Computed values

Q: What does r²SCAN+U+rVV10 give for Na2CuBr4 (C2/m)?
A: The Vzz(Na) is -0.52 ×10²¹ V/m², the sodium electric field gradient (EFG) asymmetry parameter is 0.20, the absolute value of the nuclear quadrupole coupling constant of sodium is 1.30 MHz, the highest nuclear quadrupole resonance frequency of sodium is 0.655 MHz, the Vzz(Cu) is -11.3 ×10²¹ V/m² and the copper electric field gradient (EFG) asymmetry parameter is 0.03.

Task: estimate the r2SCAN result for NaSn2(AsO4)3 (R-3c).
Answer: Vzz(As) 2.08 ×10²¹ V/m², arsenic electric field gradient (EFG) asymmetry parameter 0.32, absolute value of the nuclear quadrupole coupling constant of arsenic 15.7 MHz and highest nuclear quadrupole resonance frequency of arsenic 7.97 MHz

Task: estimate the r2SCAN result for Cu2InSe3 (Cc).
Answer: Vzz(In) 3.74 ×10²¹ V/m², indium electric field gradient (EFG) asymmetry parameter 0.96, absolute value of the nuclear quadrupole coupling constant of indium 69.9 MHz and highest nuclear quadrupole resonance frequency of indium 10.7 MHz

Q: What does r2SCAN give for Pd3Sb2Se2 (C2/m)?
A: The Vzz(Se) is 3.35 ×10²¹ V/m² and the selenium electric field gradient (EFG) asymmetry parameter is 0.73.

Q: What does r2SCAN give for BaSrAuGa (Amm2)?
A: The Vzz(Ba) is 8.19 ×10²¹ V/m², the barium electric field gradient (EFG) asymmetry parameter is 0.99, the absolute value of the nuclear quadrupole coupling constant of barium is 46.7 MHz, the highest nuclear quadrupole resonance frequency of barium is 26.9 MHz, the Vzz(Sr) is -3.57 ×10²¹ V/m² and the strontium electric field gradient (EFG) asymmetry parameter is 0.44.

Q: What does r2SCAN give for A15 Nb3Al (Pm-3n)?
A: The Vzz(Nb) is 14.5 ×10²¹ V/m², the niobium electric field gradient (EFG) asymmetry parameter is 0.00, the absolute value of the nuclear quadrupole coupling constant of niobium is 112 MHz, the highest nuclear quadrupole resonance frequency of niobium is 18.7 MHz and the Vzz(Al) is 0.00 ×10²¹ V/m².

Task: estimate the r2SCAN result for La3CoGaS7 (P63).
Answer: Vzz(La) -10.4 ×10²¹ V/m², lanthanum electric field gradient (EFG) asymmetry parameter 0.87, absolute value of the nuclear quadrupole coupling constant of lanthanum 51.6 MHz, highest nuclear quadrupole resonance frequency of lanthanum 10.2 MHz, Vzz(Co) -9.33 ×10²¹ V/m² and cobalt electric field gradient (EFG) asymmetry parameter 0.45

Q: What does r2SCAN give for MgSc3S4 (I4/mmm)?
A: The Vzz(Mg) is -0.49 ×10²¹ V/m², the magnesium electric field gradient (EFG) asymmetry parameter is 0.00, the absolute value of the nuclear quadrupole coupling constant of magnesium is 2.38 MHz and the highest nuclear quadrupole resonance frequency of magnesium is 0.714 MHz.